- cubic ZnO (110) surface (F-43m), 6.5 Å film: DFT-PBE valence band maximum below the vacuum level 6.00 eV [lab value: ZnO (P63mc): ionisation energy 7.92 eV]
- Cu2InAlO4 (P-3m1), (11-20) surface, 7.7 Å film: DFT-PBEsol valence band maximum below the vacuum level 4.53 eV
- rhombohedral ordered Ga0.5Al1.5O3 (11-20) surface (R-3), 9.8 Å film: DFT-r2SCAN valence band maximum below the vacuum level 8.07 eV
- ZrSiO4 (I-4m2), (100) surface, 7.4 Å film: RPBE valence band maximum below the vacuum level 5.62 eV
- orthorhombic ordered GaP0.5As0.5 (100) surface (Pmn21), 7.9 Å film: PBE+D3(BJ) valence band maximum below the vacuum level 5.29 eV
- Ga8Se5S3 (Cm), sheet, 1 layer: revPBE+D3 (remark: doubtful) valence band maximum below the vacuum level 5.76 eV
- trigonal K2PtC2 (11-20) surface (P-3m1), 7.6 Å film: DFT-PBEsol valence band maximum below the vacuum level 2.70 eV
- trigonal ordered AlAs0.5Sb0.5 (11-20) surface (P3m1), 8.4 Å film: rev-vdW-DF2 valence band maximum below the vacuum level 5.15 eV